Calculated properties

LuTa3O9 in P21/m, (10-2) surface, ending in 2 O over 2 O and O, from the bulk band edges / hybrid DFT (HSE06) / IP: 8.72 eV
PtSnSe in Pca2₁, #29, (021) face, a half-occupied layer of Se termination above Pt, from the bulk band edges / hybrid DFT (HSE06) / IP: 5.54 eV
Li₂CuO₂ in Immm, #71, (011) face, Li termination above O, from the bulk band edges / hybrid DFT (HSE06) / IP: 4.26 eV
CaAgVO₄ in Pnma, #62, (010) face, O termination above CaAgVO₂, from the bulk band edges / DFT (r2SCAN) / IP: 6.34 eV
KNaNdNbO5 in P4/nmm, (101) surface, ending in Na over 2 O, from the bulk band edges / DFT (r2SCAN) (remark: 4f levels left out) / IP: 4.46 eV
ordered Sc₀.₁₂₅Al₀.₈₇₅N in Cm, #8, (001) face, ScAlN₂ termination above Al₂N₂, from the bulk band edges / hybrid DFT (HSE06) / IP: 5.07 eV
CaAlF5 in P21/c, (011) surface, ending in F over 2 F and Al, from the bulk band edges / DFT (r2SCAN) / IP: 9.08 eV
Ba4MgSi2N6 in Fddd, (010) surface, ending in N over Ba4MgSi2N4, from the bulk band edges / hybrid DFT (HSE06) / IP: 3.13 eV
AgMo₃O₆(PO₄)₂ in P2₁/m, #11, (100) face, Ag termination above O, from the bulk band edges / hybrid DFT (HSE06) / IP: 6.76 eV
rhombohedral SbI₃, (101̄1) face, I termination above I and Sb, from the bulk band edges / hybrid DFT (HSE06) / IP: 6.44 eV
Na3Th(PO4)(P2O7) in P-1, (010) surface, ending in O over half a plane of Na and O, from the bulk band edges / hybrid DFT (HSE06) / IP: 7.90 eV
BiF₃ in Pnma, #62, (011) face, F termination above Bi, from the bulk band edges / DFT (r2SCAN) / IP: 7.61 eV
Ba4HfRu3O12 in R-3m, (0001) surface, ending in Ru over Ba, from the bulk band edges / hybrid DFT (HSE06) / IP: 4.55 eV
cubic perovskite CsCdF3 in Pm-3m, (210) surface, ending in half a plane of CsF over CdF2, from the bulk band edges / hybrid DFT (HSE06) / IP: 7.48 eV
AuSeO₃ in P1̄, #2, (001) face, a half-occupied layer of Au termination above O, from the bulk band edges / r2SCAN+rVV10 / IP: 6.85 eV
PrMoO₄Br in P1̄, #2, (001) face, Br termination above O, from the bulk band edges / hybrid DFT (HSE06) (remark: 4f levels left out) / IP: 8.12 eV
Pb₃SnTe₄ in P4/mmm, #123, (111) face, SnTe termination above PbTe, from the bulk band edges / hybrid DFT (HSE06) / IP: 4.37 eV
CuCrSnS4 in Imma, (001) surface, ending in Cu over Cr2S4, from the bulk band edges / DFT (r2SCAN) / IP: 5.45 eV
BaSrNb4O12 in P4/mmm, (100) surface, ending in half a plane of O over BaNb2O2, from the bulk band edges / DFT (r2SCAN) / IP: 6.63 eV
TiSn7O16 in Immm, (100) surface, ending in 4 O over TiSn7O8, from the bulk band edges / DFT (r2SCAN) / IP: 8.15 eV
ZnInVF₆ in C2, #5, (100) face, a half-occupied layer of F termination above a half-occupied layer of F and F, from the bulk band edges / hybrid DFT (HSE06) / IP: 6.81 eV
SrCuO₂(O₂) in P1̄, #2, (100) face, O termination above O, O and Sr, from the bulk band edges / hybrid DFT (HSE06) / IP: 6.64 eV
RbYTe₂ in P6₃/mmc, #194, (101̄1) face, a half-occupied layer of Y termination above Rb, from the bulk band edges / r2SCAN+rVV10 / IP: 3.83 eV
BaNiF₄ in Cmc2₁, #36, (110) face, F termination above Ba, from the bulk band edges / r2SCAN+U / IP: 6.05 eV